DFT results

SOGGA run on tetragonal Ni8Cu (110) surface (space group I4/mmm, no. 139), film thickness 20.8 Å (remark: doubtful: it includes the strain energy of another functional's geometry) finished: surface energy = 2.80 J/m²
HSE06 hybrid DFT run on rhombohedral Cs5AuAs2 (11-20) surface (space group R-3m, no. 166), film thickness 9.2 Å finished: surface energy = 0.27 J/m²
r2SCAN meta-GGA run on triclinic La2W2O9 (space group P-1, no. 2), tantalum incorporated on the tungsten sublattice (Ta_W) (5-fold site), on 1 of 4 sublattice sites finished: calculated widest gap near the Fermi level = 2.732 eV, calculated gap between filled and empty levels = 0.826 eV
BEEF-vdW run on tetragonal Ti5AlSb2 (101) surface (space group I4/mcm, no. 140), film thickness 6.9 Å (remark: doubtful: it includes the strain energy of another functional's geometry) finished: surface energy = 1.67 J/m²
MACE-MPA-0+D3(BJ) (machine-learned potential) run on Lu2ScCuO6 (space group P-1) finished: shear modulus (Hill average) = 76.09 GPa, Young's modulus (Hill average) = 199.1 GPa, highest zone-centre vibration of the computed cell = 639.2 cm⁻¹, energy of mixing from Lu3CuO6 and Sc3CuO6 in the P-1 structure = -3.354 meV/atom, Poisson's ratio (Hill average) = 0.308, longitudinal speed of sound in a polycrystal = 5.918 km/s
HSE06+SOC run on monoclinic NbTeBr3 (space group P2/c, no. 13), neutral niobium vacancy (V_Nb), calculated in a cell of 40 atoms finished: calculated widest gap near the Fermi level = 0.950 eV, calculated gap between filled and empty levels = 0.950 eV, net spin moment of the cell = 0.992 μB, largest spin moment on one atom = 0.411 μB, largest orbital moment on one atom, in size = 0.003 μB
MS-B86bl run on orthorhombic Ti3AlO (110) surface (space group Cmcm, no. 63), film thickness 8.7 Å finished: work function = 3.30 eV
WC run on monoclinic Ag10Te4SeS (space group C2, no. 5) finished: density of states within about 0.4 eV of the Fermi level = 0.380 states/eV per atom